crystal; space group; case; method; remark; result; experiment
RbCl3; R-3m, #166; F at the Cl position (F_Cl) (2-fold site), 8.33% F substitution; PBE0; -; theoretical energy gap between occupied and unoccupied states 3.791 eV; -
layered perovskite Sr2RuO4; I4/mmm; -; r²SCAN; -; "lattice constant a 3.851 Å; c lattice constant 12.79 Å; calculated density 5.957 g cm⁻³; mean NN distance 2.115 Å; average distance between Ru and its 6 nearest neighbours 1.976 Å"; a = 3.87, c = 12.74 Å (K2NiF4 type), density = 5.911 g/cm³ (K2NiF4 type)
MgNi3; C2/m, #12; In at the Mg position (In_Mg) (20-fold site), 1-in-9 replacement; PBEsol+DMFT; -; "largest long-lived d-shell local moment in the paramagnetic state 0.210 Bohr magnetons; largest unscreened (instantaneous) d-shell local moment 0.992 Bohr magnetons"; -
CaFeNiAs2; I-4m2; -; PET-OMat-S (machine-learned potential); not the ground state; E_f -0.57 eV/atom; -
ordered IrIn0.2Ga0.8; P4/mmm, #123; -; GGA-PBEsol; -; minimum optical phonon frequency ω_min at the Γ point (imaginary modes negative) 35.86 cm-1; -
VMnRuZn; F-43m; -; MACE-MPA-0 (machine-learned potential); -; cell volume per atom 13.4 Å³/atom; -
ScCuB; Cmcm, #63; -; PET-MAD-S 1.6 (machine-learned potential); without LO-TO splitting; top zone-centre optical mode 739 cm-1; -
PdSnS4; C2/m; -; HSE06+D3(BJ); -; "theoretical largest energy gap near the Fermi level 1.188 eV; theoretical energy gap between occupied and unoccupied states 1.188 eV"; -
BaSrMgIn(110) surface; F-43m, #216; thickness t = 5.8 Å; HSE; -; electronic density of states near the Fermi level (within about 0.2 eV) 0.770 states/eV per atom; -
SrCa2Cu9(100) surface; C2/m, #12; thickness t = 4.2 Å; HISS; doubtful: the k-mesh, or the interpolation on it, may be too coarse; electronic density of states near the Fermi level (within about 0.2 eV) 0.239 states/eV per atom; -
PtGeSb; P21/c; (001) surface, 5.8 Å film; GGA-PBEsol; -; vacuum work function 4.40 eV; -
lithia (Li2O); P42/mnm, #136; (100) surface, thickness t = 10.7 Å; MACE-MPA-0 (machine-learned potential); -; E_surf 0.86 J m-2; -
scandium monogermanide (ScGe); Pnma, #62; -; OFR2; -; electronic density of states near the Fermi level (within about 0.4 eV) 0.485 states/eV per atom; -
YRh2Bi2; Pmmn; (010) surface, 9.5 Å film; GGA-PBEsol; -; vacuum work function 3.69 eV; -
WVS3Se; P3m1, #156; -; rVV10; -; "electronic density of states near the Fermi level (within about 0.4 eV) 0.272 states/eV per atom; spin polarization ratio near the Fermi energy -33.43 %; maximum atom-resolved spin moment 0.797 Bohr magnetons"; -
CoTi2Se4(110) surface; C2/m, #12; thickness t = 10.0 Å; r²SCAN; doubtful; vacuum work function 4.93 eV; -
FePt2Ni(100) surface; I-4m2, #119; thickness t = 7.4 Å; HISS; doubtful: it includes the strain energy of another functional's geometry; E_surf 1.78 J m-2; -
TiCoAs; Pnma; (010) surface, 5.5 Å film; r²SCAN; -; electronic density of states near the Fermi level (within about 0.2 eV) 1.079 states/eV per atom; -
zircon (ZrSiO4); -; Se at the O position (Se_O), 1-in-32 replacement; MACE-MPA-0 (machine-learned potential); -; substitution energy 6.17 eV; -
Sr5Ag2In; Fmmm, #69; -; r²SCAN; -; electronic density of states near the Fermi level (within about 0.4 eV) 0.730 states/eV per atom; -
NaAgC2; P4/mmm; -; TASK; -; hole effective mass (harmonic mean over directions) 1.035 m₀; -
Pd2Au5Ag2(100) surface; C2/m, #12; thickness t = 8.5 Å; GGA-PBEsol; -; E_surf 1.49 J m-2; -
Ni4Cu3In3; P-3m1; Au substituting for Cu (6-fold site), 1 in 9; BLYP; -; electronic density of states near the Fermi level (within about 0.4 eV) 0.562 states/eV per atom; -
KLiS(100) surface; P4/nmm, #129; thickness t = 4.3 Å; HSE; -; theoretical E_g 2.68 eV; -
B2 IrAl; Pm-3m; Bi substituting for Al, 1 in 16; r²SCAN; -; substitution energy 6.66 eV; -
Ca2Ir4Ga3Sn; P-4m2, #115; neutral Ga self-interstitial (Ga_i), 30-atom cell, chemical potentials of the pure elements; r²SCAN+SOC; doubtful: it includes the strain energy of another functional's geometry; E_form 0.63 eV; -
Ag2HgGeSSe3; Cm, #8; -; PET-MAD-S 1.6+D3(BJ) (machine-learned potential); -; bulk modulus B_0 44 GPa; -
Hg2ZnSeTe2; Cm; (010) surface, 4.4 Å film; PET-OMat-S+D3(BJ) (machine-learned potential); -; E_surf 0.28 J m-2; -
ordered InAs0.6Sb0.4; C2/m, #12; -; r²SCAN+D4; -; electronic density of states near the Fermi level (within about 0.4 eV) 0.487 states/eV per atom; -
Mg3PtAu2(101) surface; P4/mmm, #123; thickness t = 9.1 Å; TASK; -; electronic density of states near the Fermi level (within about 0.2 eV) 0.296 states/eV per atom; -
zinc metasilicate ilmenite; -; Au at the Si position (Au_Si), 1-in-8 replacement; r²SCAN+D3(BJ)-ATM; -; "net μ_spin per cell 1 Bohr magnetons; maximum atom-resolved spin moment 0.368 Bohr magnetons"; -
MAX-phase Ta2GaC; -; Cr at the Ta position (Cr_Ta), 1-in-16 replacement; r²SCAN; -; substitution energy 1.50 eV; -